Task: estimate the PBEsol ΔSCF on r2SCAN+rVV10 geometries result for a surface O atom (bonded to H and Si, and to Zr of the adsorbate; level with the adsorbate-free surface's top heavy atom) beside reacted Zr(NMe2)4 (turned into C8H26N4Zr (with H2 from the slab, on O)) on (101) surface of α-cristobalite SiO2 with a single-silanol density of 4.9 nm⁻² (coverage 0.61 per nm²) (remark: its lab check passed, but had no case like this; other products may be lower).
Answer: O 1s binding energy (referenced to the vacuum level of the adsorbate-free surface, calibrated to one measured line) 539.16 eV and O 1s binding energy shift relative to the substrate peak 1.21 eV